Simulation summary

r²SCAN+rVV10 run on a-SiO2, surface OH number density = 4.1 per nm², etch step (*O)2Si(OH)2 + HF(g) → (*O)SiF(OH)2 + *OH (HF breaking the Si-O back bond, with a neighbouring group of the surface as the proton's relay), Si site, starting Si-O bonds (Å): 1.60, 1.63, 1.64, 1.64, cell 1.45 nm² (remark: this method missed its lab check on barriers; one patch of a glass that a learned potential made; one site of one small amorphous model; the surface is metastable, as it has a lower form) finished: E(TS) − E(adsorbed state) = 2.16 eV